Compound & Symmetry & Functional & Remark & Result \\
\hline
HfZrTiNi2Pd2As4 & Pm, No. 6 & r2SCAN & - & electric field gradient (EFG) Vzz at hafnium nuclei -11.3 ×10²¹ V/m²; electric field gradient asymmetry η at the hafnium nucleus 0.46; magnitude of the Hf quadrupole coupling constant 918 MHz; frequency of the uppermost Hf NQR line 193 MHz; electric field gradient (EFG) Vzz at zirconium nuclei 4.95 ×10²¹ V/m²; electric field gradient asymmetry η at the zirconium nucleus 0.70 \\
Cu2SnS3 & Cc & HSE06 with spin–orbit coupling & - & CBM effective mass 0.14 m_0 \\
C13H12O2 & P-1 & r2SCAN+rVV10 & - & CBM effective mass 2.30 m_0 \\
Ni5Ge & Cmme, No. 67 & r2SCAN & metallic, and in good metals electrons carry most of the heat & bulk-to-shear modulus ratio 2.59; longitudinal speed of sound 5.85 km s⁻¹; shear sound velocity 2.95 km s⁻¹; average acoustic velocity 3.31 km s⁻¹; Debye temperature 445 K; lower limit of lattice thermal conductivity 1.3 W/(m K) \\